DFT results

At the hybrid DFT (HSE06) level, TiWSiO$_7$ (No. 4) shows a calculated least direct gap of 4.52 eV.

At the hybrid DFT (HSE06) level, Ba$_4$Zr$_3$TiO$_{12}$ (No. 123) shows a formation energy of -3.4 eV per atom.

At the DFT (r2SCAN) level, the (100) surface of Li4Zn3S5 (I-4m2) shows a surface energy of 0.5 J/m².

At the r2SCAN+D4 level, Pr$_7$O$_8$Te$_2$ (No. 115) shows a bulk modulus of 78 GPa.

At the r2SCAN+D4 level, hexagonal Ge$_2$Sb$_2$Te$_5$ (No. 164) shows a magnetic moment of 0.0 μB per atom.

At the DFT (r2SCAN) level, BeAl7Ta16O48 (Amm2) shows a calculated band gap of 0.6 eV.

At the hybrid DFT (HSE06) level, AlO (No. 194) shows a calculated band gap of 1.6 eV.

At the r2SCAN+rVV10 level, TlZn$_2$Cl$_5$(100) (No. 227) (remark: perhaps lowered by a distortion) shows a surface energy of 0.2 J/m².

At the DFT (r2SCAN) level, Ru$_4$Ta$_3$O$_{14}$ (No. 136) shows a density of 8.36 g/cm³, an energy above competing phases of 35 meV/atom, a cohesive energy of 6.29 eV/atom and a states at Fermi level of 0.43 per eV per atom.

At the DFT (r2SCAN) level, MgPd$_5$Si (No. 123) shows a density of 9.09 g/cm³, an energy above competing phases of -1 meV/atom, a cohesive energy of 4.44 eV/atom and a states at Fermi level of 0.31 per eV per atom.

According to r2SCAN+rVV10, GaCrS3 (P31c) has a density of 3.64 g/cm³, an energy above competing phases of 31 meV/atom and a cohesive energy of 4.12 eV/atom.

According to DFT (r2SCAN), Pb2ZrO6 (Pbcn) has a volume of 13 Å³ per atom.